Simulation summary

Calculations on the (11-20) surface plane of As2HfP2Ti3 in P3m1 (t_film = 3.6 Å) with r2SCAN yield a work function Φ of 4.87 eV.

Calculations on a free-standing 2D crystal of I2PdSe6 in P-1 (4-layer) with r2SCAN+D3(BJ) (remark: doubtful) yield a hole effective mass (harmonic mean over directions) of 1.129 m₀.

With LDA, we obtain for the (010) surface plane of BeHgTe3Zn in Imm2 (t_film = 4.3 Å) an electron affinity χ of 3.41 eV.

Calculations on a Nb atom occupying a W lattice site (6-fold site) in a sheet of STeW (1 of 12 replaced) with r2SCAN yield a theoretical widest gap in the density of states around EF of 1.108 eV and a theoretical occupied-unoccupied gap of 0.000 eV.

With HSE03, we obtain for the (010) surface plane of As4BGa2In in Cm (t_film = 3.9 Å) a theoretical Eg^dir of 2.123 eV.

With r2SCAN, we obtain for a Br atom occupying an I lattice site (2-fold site) in a sheet of IOSc (Br doping level: 25%) (remark: doubtful) an electron affinity χ of 3.84 eV.

Calculations on the (001) surface plane of PdSbZr in Pnma (t_film = 11.9 Å) with PBEsol yield a work function Φ of 3.81 eV.

With r2SCAN, we obtain for Mg3Rh2Sc3 in P-62m a lattice constant a of 7.528 angstrom and a cell parameter along the c axis of 3.226 angstrom.

Calculations on Fe substituting for Si in Cu2HgSiS2Se2 in Fmm2 (1 in 4) with PET-OMat-S (machine-learned potential) yield a substitution energy E_sub of 1.04 eV.

With LDA, we obtain for GaAlSeS in P-3m1 an average electron effective mass of 0.52 m₀.

With PBEsol, we obtain for the (001) surface plane of PdScSi in Pnma (t_film = 3.7 Å) a γ_surf of 1.80 J/m².

Calculations on the (010) surface plane of AlC4TiV2 in C2/m (t_film = 5.9 Å) with HSE06 yield a work function Φ of 4.18 eV.

Calculations on the (100) surface plane of Ag2SnZn2 in P4/mbm (t_film = 11.8 Å) with PBEsol yield a γ_surf of 0.71 J/m².

With r2SCAN+rVV10, we obtain for neutral Mn on the Zn site in CMn2Zn in P6_3/mmc (32-atom supercell, elemental reference states) a defect formation energy of 0.21 eV.

With PBEsol, we obtain for Mg2S5Te in C2/c a DOS within ~0.4 eV of EF of 0.163 states/eV per atom.

With LDA, we obtain for the (110) surface plane of AuNi2Pt3 in P4/mmm (t_film = 5.8 Å) a net magnetization of 0.35 μB/atom.